Calculated properties

According to r²SCAN, Hf5Co4Cu (space group P4/mmm) has a Cu magnetic moment of -0.08 Bohr magnetons. According to r2SCAN+rVV10, Cs2MnSe3 (space group Cmcm) has a Mn magnetic moment of 3.21 Bohr magnetons. At the r2SCAN+rVV10 level, Y6IrAs2 (space group P-62m) shows an Ir magnetic moment of 0.10 Bohr magnetons. According to r²SCAN, Ti5MoMn6 (space group Immm) has a Mo magnetic moment of -0.68 Bohr magnetons. At the r2SCAN+U level, In2CrVO6 (space group R3) shows a Cr magnetic moment of 2.48 Bohr magnetons and a V magnetic moment of 1.55 Bohr magnetons. At the r2SCAN+U level, Co2MnV3(PO4)6 (space group P1) shows a Mn magnetic moment of 3.31 Bohr magnetons. At the r²SCAN level, CuPt2RhO6 (space group Cmmm) shows a Cu magnetic moment of 0.58 Bohr magnetons and a Rh magnetic moment of 0.47 Bohr magnetons. According to r²SCAN, Hf2RuB2 (space group P4/mbm) has a Ru magnetic moment of 0.11 Bohr magnetons. According to r2SCAN+rVV10, K3La2PuS6 (space group C2/m) has a Pu magnetic moment of 4.74 Bohr magnetons. At the r²SCAN level, YUPt6 (space group P4/mmm) shows a U magnetic moment of 1.59 Bohr magnetons. According to r²SCAN, Pd3Au (space group I4/mmm) has an Au magnetic moment of 0.04 Bohr magnetons. At the r2SCAN+rVV10 level, YZrBi (space group P4/nmm) shows an Y magnetic moment of 0.14 Bohr magnetons and a Zr magnetic moment of 0.12 Bohr magnetons.